Computed values

Compound	Space group	Case	Method	Remark	Result	measured
trigonal Be3Hg3SeTe5	No. 156	ε_[0001] = +2%, uniaxial	PET-OMAD-S (machine-learned potential)	-	volume per atom 27 Å^3/atom	-
SnSTe	P3m1	-	SCAN	-	DOS near E_F (about ±0.2 eV) 0.266 states/eV per atom	-
La3NdTe4Cl4	Pmm2	-	HSE06	-	calculated energy gap 1.1 eV	-
Cd2SeTe	R3m	on the lattice of Hg2SeTe	Stillinger-Weber (force field)	-	G_VRH 24.19 GPa; Hill-averaged Young's modulus 61.96 GPa; second-order elastic constant C11 81.17 GPa; second-order elastic constant C12 30.98 GPa; second-order elastic constant C13 28.38 GPa; second-order elastic constant C33 85.45 GPa	-
orthorhombic Cs-Na-Bi compound CsNaBi3	No. 69	-	LDA	doubtful: it includes the strain energy of another functional's geometry	E_f -0.2 eV per atom	-
trigonal Mg2Pb3SnS6 (magnesium lead tin sulfide)	No. 156	-	PBEsol	-	DOS near E_F (about ±0.4 eV) 0.052 states/eV per atom	-
ZrSe2	R-3m	on the lattice of SnSe2	r2SCAN+D3(BJ)	-	average nearest-neighbor distance 2.698 angstrom; average Zr-site bond length (6 nearest neighbors) 2.698 angstrom	-
Ca6SO2I6	P-31m	-	r2SCAN+D3(BJ)-ATM	without LO-TO splitting	highest-frequency Γ mode without LO–TO splitting 316 cm^-1	-
FeIn	P6/mmm	spins parallel	WC	-	DOS near E_F (about ±0.2 eV) 0.729 states/eV per atom; spin polarization ratio near the Fermi energy -40.93 %; maximum atom-resolved spin moment 2.125 μB	-
tetragonal Rb2HCl	No. 123	-	LDA	-	bulk elastic modulus 18 GPa	-
cubic cobalt monogermanide	-	biaxial ε_∥ = -2.4%, (001) plane	r2SCAN	-	density 9.319 g/cm³; average nearest-neighbor distance 2.336 angstrom; min. Ge–1NN distance 2.336 angstrom; longest Ge–neighbour distance in the first coordination sphere 2.847 angstrom; out-of-plane strain normal to (001) 2.550 %	unstrained CoGe (Ni3Sn4 type, C2/m): density = 8.24 g/cm³ (pycnometric)
KPrCdSe3	Cmcm	-	HISS	-	net magnetic moment μ 0.3 μB per atom	-
orthorhombic CaFeIrGe2 (calcium iron iridium germanide)	No. 22	I-4m2 configuration	PET-OMat-S (machine-learned potential)	-	volume per atom 18 Å^3/atom	-
tetragonal Ru3ZnSi2 (ruthenium zinc silicide)	No. 123	6 GPa	LDA	-	DOS near E_F (about ±0.2 eV) 0.617 states/eV per atom	-
tetragonal Cr-Sn compound Cr7Sn	No. 139	-	r2SCAN	doubtful	bulk elastic modulus 94 GPa	-
tetragonal Co-In compound CoIn3	No. 136	ε_[110] = +1.5%, uniaxial	r2SCAN	-	E_strain 1.650 meV atom⁻¹; uniaxial stress (tension positive) 1.743 GPa	-
monoclinic InAl7As7P	No. 8	4 GPa	PET-MAD-S 1.6 (machine-learned potential)	-	volume per atom 22 Å^3/atom	-
MgCd2Sc6Al3	C2/m	-	HSE06	-	volume per atom 21 Å^3/atom	-
orthorhombic Ag-Pt-Ni compound Ag5Pt4Ni	No. 47	-	EAM (force field)	-	volume per atom 15 Å^3/atom	-
Mn3Ga2VO8	C2/m	-	PBE+U	-	E_f -2.2 eV per atom	-
rhombohedral Ti4C3Sn	No. 166	-	r2SCAN	-	volume per atom 13 Å^3/atom	-
trigonal WInO4 (tungsten indium oxide)	No. 164	biaxial ε_∥ = -3%, (10-10) plane	r2SCAN	-	volume per atom 18 Å^3/atom	-
tetragonal SrSnO3	I4/mcm	-3% biaxial strain in the (001) plane	PBEsol	-	E_strain 22.37 meV atom⁻¹; average in-plane normal stress (+ tensile, − compressive) -9.125 GPa	-
orthorhombic Mg-Au-Ga compound Mg2Au2Ga	No. 71	+3% equibiaxial strain in (010), other strain components zero	PBEsol	-	DOS near E_F (about ±0.2 eV) 0.312 states/eV per atom; E_strain 17.07 meV atom⁻¹; average in-plane normal stress (+ tensile, − compressive) 4.632 GPa	-